First-principles data

Crystal; Symmetry; Theory; Lowest optical phonon at the zone centre (negative if imaginary) [cm⁻¹]
Sc5GeTe5; C2/m; DFT-PBEsol; 56.00
Pd4Sr2P3; I-4m2; PET-OMat-S (machine-learned potential); 68.48
YZr4N4; I4/m; DFT-PBEsol; 173.6
Hf2TiGe2; P4/mbm; DFT-PBEsol; 87.00
AlZn3Ca2; Cm; MACE-MPA-0 (machine-learned potential); 68.60
PbAgI3; Cmc21; PET-OMAD-S+D3(BJ) (machine-learned potential); 14.15
SnOsNbLi; F-43m; DFT-PBEsol; 176.9
NiCo2Ru; R3m; PET-OMat-S (machine-learned potential); 101.9
RuNiCaGe2; I-4m2; MACE-MPA-0 (machine-learned potential); 107.2
HgCu2SiSSe3; Cm; DFT-PBEsol; 34.20
Co3AgCu2; P3m1; EAM (force field); 49.19
VZr2N2; C2/m; DFT-PBEsol; 165.0